Within MS0, Hf2 La6 Sc1 in No. 71 is found to have a V/N of 30.3 Å³ per atom.
The (100) surface of Cs2AgCuBr6 in I4/mmm (11.1 Å film) was studied in MACE-MPA-0 (machine-learned potential), where its E_surf equals 0.08 J/m².
Within PBEsol, the neutral In vacancy in Ba2 In1 Pd3 in No. 166 (calculated in a cell of 24 atoms) is found to have a DOS within ~0.4 eV of EF of 0.468 states/eV per atom.
Within r2SCAN, a (10-10) film of Ba2TiMnSe6 (about 12 Å thick, with S for the outermost Se) is found to have a DOS within ~0.2 eV of EF of 0.195 states/eV per atom, a spin polarisation in the vicinity of the Fermi level of 11.90 % and a highest spin moment of any atom of 3.108 Bohr magnetons.
Ba1 Cr1 Cu1 Te3(010) surface in No. 11 (t_film = 8.4 Å) was studied in HSE06, where its net magnetic moment μ equals 0.50 μB/atom.
The neutral Co vacancy (site 1 of 2) in Au1 Co2 Sn1 in No. 47 (+1% biaxial strain in the (100) plane ({110} in the parent tetragonal cell), 32-atom supercell) was studied in r2SCAN (remark: doubtful: the cells may differ in a second way, such as a distortion that only some of them made, so their differences needn't come from the stated change), where its DOS within ~0.4 eV of EF equals 0.485 states/eV per atom, its spin polarisation in the vicinity of the Fermi level equals -35.02 %, its cell spin magnetic moment equals 24.16 Bohr magnetons and its highest spin moment of any atom equals 1.755 Bohr magnetons.
Ag1 Al1 Cd1 Te3(010) surface in No. 8 (t_film = 8.9 Å) was studied in PBEsol, where its electron affinity χ equals 3.91 eV.
Within HSE06, post-perovskite CaSnO3(110) surface (t_film = 9.0 Å) is found to have a computed min. direct gap of 3.218 eV.
Within rVV10, a sheet of Nb1 Pd1 Te2 in No. 14 (1-layer) is found to have an E_f of -0.25 eV atom⁻¹.
Ba1 In1 Pd1 in No. 198 was studied in r2SCAN, where its V/N equals 31.4 Å³ per atom.
Within PBEsol, S at the O position in Cs2 F4 O2 Os1 in No. 139 (on 1 of 8 sublattice sites) is found to have a ΔE_sub of 2.42 eV.
Within PBEsol+DMFT, Ti at the Zn position (site 2 of 2) in 4H-ZnS (on 1 of 16 sublattice sites) is found to have a largest paramagnetic-state d-shell local moment at long times of 1.905 Bohr magnetons and a largest instantaneous d-electron local moment of 2.089 Bohr magnetons.